Simulation summary

Sn4Mo3ReW4 [Amm2] was studied in r2SCAN+rVV10, where its formation energy equals 0.0 eV per atom.

Within SCAN, BeSe2 [Pnnm] is found to have a formation energy of -0.3 eV per atom.

Within PBEsol, ordered Sn0.5Ge0.5Sc2S4 [R3m] is found to have a formation energy of -1.4 eV per atom.

Within SevenNet-0 (machine-learned potential), HfCuGa [Pnma] is found to have a formation energy of -0.4 eV per atom.

ordered LuSc1.5Ga0.5N3 [Pm] was studied in WC (remark: doubtful: it includes the strain energy of another functional's geometry), where its formation energy equals -1.6 eV per atom.

Within PBEsol, GaZnCu2Te4 [Aem2] is found to have a formation energy of -0.2 eV per atom.

LaKBr4 [P4/mmm] was studied in RPA@r2SCAN, where its formation energy equals -2.2 eV per atom.

Ni6CrSb [P4/mmm] was studied in r2SCAN, where its formation energy equals 0.0 eV per atom.

Within GAM, Hf5C4O [Immm] is found to have a formation energy of -0.7 eV per atom.

Cu2TeI6 [R-3] was studied in LDA, where its formation energy equals -0.4 eV per atom.

Within rSCAN, MnLa3Mg [Pm-3m] is found to have a formation energy of 0.2 eV per atom.

InB4N2P3 [R3m] was studied in BEEF-vdW, where its formation energy equals -0.1 eV per atom.

Within optB88-vdW, Mn3CrTe8 [R-3m] (remark: doubtful: it includes the strain energy of another functional's geometry) is found to have a formation energy of -0.2 eV per atom.

Cu3InSnBi [R3] was studied in r2SCAN, where its formation energy equals 0.2 eV per atom.

Within PET-MAD-S 1.6 (machine-learned potential), ordered Cd0.6Hg0.4S0.6Te0.4 [I-4m2] is found to have a formation energy of -0.5 eV per atom.

ordered Cd0.25Mg0.75S [Pmm2] was studied in r2SCAN, where its formation energy equals -1.4 eV per atom.

Within r2SCAN, Cu2Mn2TeO6 [C2/m] (remark: not the ground state) is found to have a formation energy of -1.2 eV per atom.

ordered Ba2Au2As0.5P0.5Bi [P-6m2] was studied in SevenNet-0 (machine-learned potential), where its formation energy equals -0.9 eV per atom.

KAsTe3 [Immm] was studied in rSCAN (remark: doubtful: it includes the strain energy of another functional's geometry), where its formation energy equals -0.3 eV per atom.

Within PBEsol, palladium monosilicide (PdSi) [F-43m] is found to have a formation energy of 0.0 eV per atom. Experiment gives PdSi (Pnma) a formation enthalpy of -57.8 kJ/mol, or -0.3 eV/atom.

TaNbV2C3 [R3m] was studied in r2SCAN, where its formation energy equals -0.6 eV per atom.

Within r2SCAN, CoIrScGe [F-43m] is found to have a formation energy of -0.6 eV per atom.

ordered Sb1.5P2As0.5Al [R3m] was studied in AM05 (remark: doubtful: it includes the strain energy of another functional's geometry), where its formation energy equals 0.0 eV per atom.

ordered SnS0.5Se1.5 [Cm] (Cm configuration, 46% heteroatomic pairs) was studied in optB88-vdW (remark: doubtful: it includes the strain energy of another functional's geometry), where its formation energy equals -0.2 eV per atom.

CoFe5MnGe [P2/m] (P2/m configuration, 32% heteroatomic pairs) was studied in HSE06 (remark: doubtful: it includes the strain energy of another functional's geometry), where its formation energy equals 0.0 eV per atom.

ZnCs2ClI3 [Immm] was studied in PBEsol, where its formation energy equals -1.3 eV per atom.

Within OFR2, PdNa2Se2 [Cmc21] is found to have a formation energy of -0.9 eV per atom.

Within HSE06+D3(BJ), C13H17F2N5O2Pt [P-1] is found to have a formation energy of -0.3 eV per atom.

GaTa2C [R-3m] was studied in PBEsol+SOC (remark: doubtful: it includes the strain energy of another functional's geometry), where its formation energy equals -0.5 eV per atom.

Mo2TiWTe8 [Imm2] was studied in PET-MAD-S 1.6 (machine-learned potential) (remark: doubtful: it includes the strain energy of another functional's geometry), where its formation energy equals -0.4 eV per atom.

Within SevenNet-0 (machine-learned potential), Ag2HgSnS3Se [Pc] is found to have a formation energy of -0.2 eV per atom.

SnFeNbLi [F-43m] was studied in HSE06, where its formation energy equals 0.1 eV per atom.